compound, system, method, remark, result
clean (111) surface of copper, "bis(ethylcyclopentadienyl)ruthenium adsorbed on a full inhibitor layer of isopropanol (bound by iPrOH → C3H7O* + ½ H2; 3.4 per nm²), surface cell area 1.48 nm²", rev-vdW-DF2//r²SCAN+rVV10, not checked against measurements, molecular adsorption energy (negative if bound) -0.56 eV
native-oxide model for ruthenium consisting of a disordered RuO2 layer on Ru(0001) with 3.8 OH per square nanometre, "reaction Ru(EtCp)2 → C14H17Ru* + H* (by C-H scission; Ru(EtCp)2 = bis(ethylcyclopentadienyl)ruthenium), surface cell area 1.57 nm²", optB88-vdW//r²SCAN+rVV10, "r2SCAN+rVV10 missed its lab check on barriers; an approximate top, which may be no true saddle; its electronic state is in doubt; one patch of a glass that a learned potential made", activation barrier (from the adsorbed state) 0.79 eV; transition-state energy (relative to the separated reactants) -0.53 eV
amorphous HfO2 with 6.7 OH/nm², "(cyclopentadienyl)tris(dimethylamido)hafnium adsorbed on a full inhibitor layer of 1-hexyne (bound by BuCCH + OH* → C6H9* + H2O; 5.0 per nm²), surface cell area 1.19 nm²", transition-state theory on r²SCAN+rVV10, not checked against measurements; one patch of a glass that a learned potential made; with estimated vibrations, Arrhenius activation energy of molecular desorption (250 °C) 0.70 eV; log10 of the prefactor of molecular desorption in s⁻¹ (250 °C) 19.1; log10 of the rate constant of molecular desorption in s⁻¹ (150 °C) 10.7; log10 of the rate constant of molecular desorption in s⁻¹ (250 °C) 12.3
"methylated amorphous SiO2 (a model of SiOCH), with 2.8 Si-CH3 and 1.4 OH per nm², carrying the product of O-H* + Ru(acac)2(CO)2 → O-Ru(acac)(CO)2* + Hacac", "reaction Ru(acac)(CO)2* + H2 → RuH(CO)2* + Hacac, in-plane cell area 1.45 nm², pressure of the gas 10 Pa", transition-state theory on r²SCAN+rVV10, not checked against measurements; one patch of a glass that a learned potential made; the slab may have a lower form, Arrhenius activation energy of the reaction from the adsorbed state (250 °C) 0.79 eV; log10 of the prefactor of the reaction from the adsorbed state in s⁻¹ (250 °C) 12.6; log10 of the rate constant of the reaction from the adsorbed state in s⁻¹ (250 °C) 5.0; log10 of the reverse rate constant in s⁻¹ (250 °C) 3.2; Arrhenius activation energy of desorption of the gaseous product (250 °C) 1.38 eV; log10 of the prefactor of desorption of the gaseous product in s⁻¹ (250 °C) 18.0
clean (110) surface of tungsten, "reaction Mo(cht)(CO)3 → Mo(cht)(CO)2* + CO* (Mo(cht)(CO)3 = tricarbonyl(cycloheptatriene)molybdenum) at a full inhibitor layer of ethanol (bound by EtOH → C2H5O* + ½ H2; 6.7 per nm²), in-plane cell area 1.48 nm², pressure of the gas 10 Pa", transition-state theory on r²SCAN+rVV10, "not checked against measurements; a higher saddle may lie on the way; from a constrained structure, not a true saddle; other bonds change too; the inhibitors move aside, over an unknown barrier; the top is only an upper limit; the top may be a constrained point on the way into the layer; with estimated vibrations", log10 of the prefactor of the reaction from the adsorbed state in s⁻¹ (250 °C) 9.4; log10 of the rate constant of the reaction from the adsorbed state in s⁻¹ (250 °C) -20.0
clean (0001) surface of ruthenium, "reaction Ru(EtCp)2 → C14H17Ru* + H* (by C-H scission; Ru(EtCp)2 = bis(ethylcyclopentadienyl)ruthenium) at a full inhibitor layer of butyl(dimethylamino)dimethylsilane (bound by SiMe2(nBu)(NMe2) → SiC8H20N* + ½ H2; 1.9 per nm²), in-plane cell area 1.57 nm², pressure of the gas 10 Pa", transition-state theory on optB88-vdW//r²SCAN+rVV10, "not checked against measurements; an unconfirmed saddle; the inhibitors move aside, over an unknown barrier; with estimated vibrations", Arrhenius activation energy of the reaction from the adsorbed state (250 °C) 1.03 eV; log10 of the rate constant of the reaction from the adsorbed state in s⁻¹ (250 °C) 2.9; log10 of the reverse rate constant in s⁻¹ (250 °C) 7.8; log10 of the reaction probability per collision (250 °C) -5.8
OH-covered wurtzite CoO(0001) (5.7 bridging OH/nm²) as a model for the native oxide on Co, "MoCl5 adsorbed on a full inhibitor layer of aniline (bound by aniline + OH* → C6H6N* + H2O; 3.6 per nm²), less one molecule per cell,, surface cell area 1.40 nm²", rev-vdW-DF2//r²SCAN+rVV10, not checked against measurements; includes a rearrangement of the surface; the reference layer relaxed to a lower form; this method nearly closes the oxide's gap, molecular adsorption energy (negative if bound) -2.09 eV
TiN(100) (clean surface), "reaction MoCl5 → MoCl4* + Cl* at a full inhibitor layer of phenylphosphonic acid (bound by PhPO3H2 → PC6H6O3* + ½ H2; 4.5 per nm²), in-plane cell area 1.78 nm², pressure of the gas 10 Pa", transition-state theory on rev-vdW-DF2//r²SCAN+rVV10, "not checked against measurements; a product has no bond to the surface, and might desorb; each molecule is taken to wait as the bound ion; from a constrained structure, not a true saddle; the top may be a constrained point on the way into the layer; with estimated vibrations", log10 of the reverse rate constant in s⁻¹ (400 °C) 1.4
Si(100)(2×1) saturated with one NH2/H pair per dimer (all NH2 on one side of the row), "MoCl5 adsorbed on a full inhibitor layer of butanethiol (bound by BuSH + NH2* → C4H9S* + NH3; 3.4 per nm²), surface cell area 1.18 nm²", r²SCAN+rVV10, -, shortest distance from the molecule's Cl to an inhibitor's S 3.50 Å; height of the precursor's Mo above the undisturbed layer's top heavy atom 1.6 Å
bare Mo(110), "reaction Hf(MeCp)2Me2 → HfC12H13* + H* + CH3* + CH3* (in which further bonds part too; Hf(MeCp)2Me2 = dimethylbis(methylcyclopentadienyl)hafnium), 1.12 nm² cell, gas at 10 Pa", transition-state theory on rev-vdW-DF2//r²SCAN+rVV10, this method missed its lab check on sticking probabilities; a higher saddle may lie on the way; crowded by its periodic images; other bonds change too, log10 of the reverse rate constant in s⁻¹ (250 °C) -1.8; log10 of the reaction probability per collision (250 °C) 0.0
"OH/H2O-terminated GaN(0001), with OH on 3/4 and H2O on 1/4 of the topmost Ga atoms", "Mo(CO)6 adsorbed, surface cell area 1.05 nm²", transition-state theory on optB88-vdW//r²SCAN+rVV10, not checked against measurements; the polar slab has an unscreened field; the slab has a lower form, log10 of the rate constant of molecular desorption in s⁻¹ (150 °C) 11.8; log10 of the rate constant of molecular desorption in s⁻¹ (250 °C) 12.7
a-Si3N4 with 4.3 NH2/nm² and 4.3 NH/nm², "reaction NH2* + HexSH → C6H13S* + NH3 (HexSH = hexanethiol), in-plane cell area 1.16 nm², pressure of the gas 10 Pa", transition-state theory on rev-vdW-DF2//r²SCAN+rVV10, not checked against measurements; its edge-sharing tetrahedra may be unusually reactive; one patch of a glass that a learned potential made; the slab has a lower form, Arrhenius activation energy of desorption of the gaseous product (250 °C) 0.41 eV; log10 of the rate constant of desorption of the gaseous product in s⁻¹ (250 °C) 11.0
"Mo native oxide, modeled as a-MoO3 with 4.1 OH/nm²", "HfCl4 adsorbed on a full inhibitor layer of ethanol (bound by EtOH + OH* → C2H5O* + H2O; 3.4 per nm²), less one molecule per cell,, surface cell area 1.46 nm²", transition-state theory on ωB97M-V//r²SCAN+rVV10, not checked against measurements; one patch of a glass that a learned potential made; with estimated vibrations, Arrhenius activation energy of molecular desorption (250 °C) 1.37 eV; log10 of the rate constant of molecular desorption in s⁻¹ (150 °C) 1.5; log10 of the rate constant of molecular desorption in s⁻¹ (250 °C) 4.6; log10 of the rate constant of molecular desorption in s⁻¹ (350 °C) 6.7
4H-SiC(0001):H (one Si–H bond per topmost Si), "reaction Si-H* + Hf(MeCp)2Me(OMe) → Si-OMe* + HfH(MeCp)2Me (Hf(MeCp)2Me(OMe) = methoxo(methyl)bis(methylcyclopentadienyl)hafnium), in-plane cell area 0.98 nm², pressure of the gas 10 Pa", transition-state theory on r²SCAN+rVV10, this method missed its lab check on sticking probabilities; a lower path may exist; on the hexagonally stacked one of this polytype's two terraces; with estimated vibrations, log10 of the prefactor of the reaction from the adsorbed state in s⁻¹ (250 °C) 8.9; log10 of the rate constant of the reaction from the adsorbed state in s⁻¹ (250 °C) -16.4